AuBa2La (P4/mmm) by PET-MAD-S 1.6 (machine-learned potential) => shear modulus (Hill average) 12.71 GPa, Young's modulus (Hill average) 31.84 GPa, elastic constant C11 40.98 GPa, elastic constant C12 10.49 GPa, elastic constant C13 13.21 GPa, elastic constant C33 37.34 GPa